Calculated properties

Ba₂ZnMoO₆ (space group Fm3̄m, cubic), (001) in-plane biaxial strain of -2.25%; PBEsol; calculated direct band gap 2.383 eV
cuprite (cuprous oxide); HSE06; calculated direct band gap 2.046 eV; vs observed: band gap = 2.02 eV
SnWO5 (space group Pmn21), -4.5% biaxial strain in the (010) plane; PBE; calculated direct band gap 1.032 eV
Sn₂ZrTiO₆ (space group Pmm2, orthorhombic); GLLB-SC; calculated direct band gap 2.921 eV